First-principles data

[HSE06] TiSiO4 (Cmcm): calculated VBM–CBM gap = 3.32 eV
[r2SCAN] MnAl2GeN4 (Pmn21): largest local moment = 3.92 μB, magnetic polarization J = 0.00 T, energy of the lowest non-ferromagnetic order relative to the ferromagnetic state = -22 meV per magnetic atom